First-principles data

According to transition-state theory on rev-vdW-DF2//r²SCAN+rVV10, the reaction Ta(NMe2)5 → C10H29N5Ta* + H* (by C-H scission; Ta(NMe2)5 = pentakis(dimethylamido)tantalum) at a full inhibitor layer of acetic acid (bound by AcOH → C2H3O2* + ½ H2; 6.7 per nm²) on bare Cu(111) (1.48 nm² cell, gas at 10 Pa) (remark: not checked against measurements; a higher saddle may lie on the way; the inhibitors move aside, over an unknown barrier; with estimated vibrations) has a Arrhenius activation energy of the reaction from the adsorbed state (250 °C) of 2.85 eV, a log10 of the rate constant of the reaction from the adsorbed state in s⁻¹ (250 °C) of -13.3 and a log10 of the reaction probability per collision (250 °C) of -29.3. At the r²SCAN+rVV10 level, the band of the antisymmetric C-H stretch of CH3 bonded to N (the higher in wavenumber of 2 such; 2 modes per cell) at the reacting site after the step O-H* + SiMe2(NMe2)2 → O-SiMe2(NMe2)* + HNMe2 on α-cristobalite SiO2(101) with a single-silanol density of 4.9 nm⁻² (1.6 nm² supercell) (remark: such values missed their lab check in r2SCAN+rVV10; the product may have lower forms) shows a harmonic wavenumber of the band's lowest mode of 3106 cm-1 and a harmonic wavenumber of the band's highest mode of 3115 cm-1.